Simulation summary

* InZn$_3$Sr$_3$ [Cmcm]: r²SCAN Fermi-level density of states 0.45 per eV per atom
* AgZnGa6 [C2/m]: r²SCAN Fermi-level density of states 0.31 per eV per atom
* Sr$_6$Ge$_5$N$_2$ [Pmmn]: r²SCAN Fermi-level density of states 0.11 per eV per atom
* AlAgMg [Amm2]: r²SCAN Fermi-level density of states 0.25 per eV per atom